Calculated properties

According to a mean-field microkinetic model on r2SCAN+rVV10//rev-vdW-DF2 (worse than guessing on published processes), thermal ALD of Ni on Ni(111) from NiCp2, then O2 (doses: 10 Pa for 2 s then 100 Pa for 10 s, with 5 s purges) (remark: this model missed its lab check; the growth of metal is probably false, as such processes give oxides; the model has no sink for the precursor's carbon, so any that stays limits growth; saturation is unsure, as dense layers rebuild the surface; no growth of Ni, with solid NiO favoured; that may be false, as this functional puts deposition too far uphill) has a net growth per cycle (GPC) of Ni at 100 °C of 0.00 atoms/nm² and a net growth per cycle (GPC) of Ni at 200 °C of 0.030 atoms/nm².